{"formula": "Bi2InSe4I", "sg": "C2/m", "case": "light: 638, lifetime: 1, gap: HSE06, bands: semilocal, shift: -0.088", "xc": "a photovoltaic cell's simulation (drift-diffusion from r2SCAN+rVV10 and HSE06, with an input set by hand)", "remark": "with an input set by hand", "optical-to-electrical conversion efficiency under 638 nm laser irradiation [%]": 25.7, "open-circuit photovoltage under laser excitation at 638 nm [V]": 0.76, "Isc per watt of incident laser power at 638 nm [mA/W]": 465, "fill factor under 638 nm laser illumination [%]": 73}
{"formula": "Sc7Tl3", "sg": "Immm, orthorhombic", "xc": "r2SCAN", "ρ [g/cm³]": 6.65, "E_hull (compound itself excluded from the hull) [meV atom⁻¹]": 12, "cohesion energy [eV per atom]": 3.77, "D(EF) [per eV per atom]": 0.50}
{"formula": "TiNiPt6", "sg": "P4/mmm, tetragonal", "xc": "r2SCAN", "shear modulus G [GPa]": 102, "elastic modulus (E) [GPa]": 270}
{"formula": "TiFe14Ga", "sg": "Cmmm, orthorhombic", "xc": "r2SCAN", "formation energy from the elements [eV per atom]": -0.1}
{"formula": "SrCa2MgSi2O8(0001) slab", "sg": "P-3, trigonal", "xc": "r2SCAN", "specific surface energy [J m⁻²]": 1.4}
{"formula": "Ca2BeN2", "sg": "I4/mmm, tetragonal", "xc": "diffusion Monte Carlo on cohesion (with LDA's fixed nodes)", "atomisation energy per atom calculated with diffusion QMC [eV per atom]": 4.43}
{"formula": "Ba8SrB6N12", "sg": "Pm-3m, cubic", "xc": "r2SCAN", "atomic volume [Å³/atom]": 19}
{"formula": "Al2CS", "sg": "I-42d, tetragonal", "xc": "the RPA on formation and cohesion (on r2SCAN's orbitals)", "RPA cohesive energy [eV per atom]": 4.89, "formation energy E_f at the RPA level [eV per atom]": -0.82}